Computed values

- Ta₅Nb₄Pd (#123): DFT (PBEsol) lowest optical phonon at the zone centre (negative if imaginary) 39.49 cm⁻¹
- GeClBr (#31), Sb_Ge, 1 of 8 replaced: HSE06 hybrid DFT (remark: doubtful) calculated widest gap near the Fermi level 0.987 eV
- Sr₃IrC₃P₂N (#6): HSE06 hybrid DFT calculated band gap 0.55 eV
- ordered Hf₀.₂₅Zr₀.₇₅Bi (#59), Ta_Hf, 1 of 4 replaced: DFT (PBEsol) substitution energy 1.19 eV